According to r2SCAN meta-GGA, monoclinic praseodymium molybdenum carbide Pr₂Mo₂C₃ [P2₁/c, #14] has a shear modulus of elasticity of 65 GPa and a modulus of elasticity of 171 GPa.
According to r2SCAN meta-GGA, the (010) surface of Ba15CdO4F24 [Cm] has a surface formation energy of 0.43 J/m2.
According to DD-RSH-CAM with spin-orbit coupling, tetragonal barium lutetium oxide Ba₃Lu₂O₆ [I4/mmm, #139] has a computed DD-RSH-CAM minimum direct gap minus fundamental gap of 0.00 eV.
At the r2SCANh level, triclinic TiSn₇O₈(SO₄)₈ [P1̄, #2] shows a formation energy per atom of -1.61 eV/atom.
According to r2SCAN meta-GGA, hexagonal Er-Pt-In compound ErPtIn [P6̄2m, #189] has an E_form of the lowest-energy stoichiometric antisite pair of 1.64 eV.
At the r2SCAN+D3 level, the rhombohedral sodium zirconium iodide Na₂ZrI₆ (0001) surface [R3̄, #148] shows an ionization potential (semilocal DFT) of 6.59 eV and a CBM depth below vacuum (semi-local functional) of 4.50 eV.
At the r2SCAN meta-GGA level, the (112) surface of ScRhSi2 [Pnma] shows a work function φ of 4.35 eV.
According to B3LYP, cubic yttrium aluminum phosphide YAl₂₆P₂₇ [F4̄3m, #216] has a cell volume per atom of 21.4 Å³/atom.
According to the study of a defect (r2SCAN+rVV10, against HSE06's band edges, with one trapped carrier's self-interaction removed), Tl replacing Zn (Tl_Zn) in monoclinic cadmium zinc selenide CdZn₂Se₃ [Cc, #9] has a ΔHf of the defect at EF = E_VBM + Eg/2 in its most favorable growth limit of 0.50 eV.
At the HSE06 with spin-orbit coupling where it matters, at 300 K level, trigonal zirconium tin oxide ZrSn₂O₆ [P3̄1m, #162] shows an electron density-of-states effective mass (HSE06) of 0.39 m₀.
At the the study of a defect in DD-RSH-CAM (with r2SCAN+rVV10's lattice and size correction) level, an interstitial H atom (Hᵢ) in monoclinic mercury zinc telluride HgZn₂Te₃ [Cc, #9] shows a defect acceptor level above the VBM (DD-RSH-CAM) of 1.20 eV, a DD-RSH-CAM energy separation between the deepest defect level and the nearer of the VBM and CBM of 0.60 eV, a depth of the hydrogen interstitial donor level below the conduction band edge, from DD-RSH-CAM of 0.60 eV and an E_f(H_i⁺) at the VBM (DD-RSH-CAM, relative to H₂ gas) of 1.12 eV.
According to r2SCAN meta-GGA, tetragonal tantalum ruthenium zinc carbide Ta₈Ru₃₂Zn₂₄C [I4mm, #107] (NSP calculation) has a formation energy per atom of -0.13 eV/atom.
At the r2SCAN+rVV10 level, tetragonal cadmium beryllium selenide Cd₃BeSe₄ [I4̄2m, #121] shows a mass density of 5.50 g/cm³, an energy above the convex hull of competing phases of 20 meV per atom and a cohesive energy Ec of 3.10 eV/atom.
At the r2SCAN meta-GGA level, the tetragonal Fe-Co compound Fe₄Co (215) surface [I4/mmm, #139] shows a surface formation energy of 2.79 J/m2.
At the r2SCAN+rVV10 level, monoclinic sodium zinc tin oxide Na₂ZnSnO₄ [Pc, #7] shows a mass density of 4.27 g/cm³, an energy above the convex hull of competing phases of 142 meV per atom and a cohesive energy Ec of 4.11 eV/atom.
At the r2SCAN meta-GGA level, monoclinic lithium barium germanide Li₃BaGe₂ [C2/m, #12] shows a mass density of 3.96 g/cm³, an energy above the convex hull of competing phases of 50 meV per atom, a cohesive energy Ec of 2.87 eV/atom and a total DOS at the Fermi energy of 0.29 per eV per atom.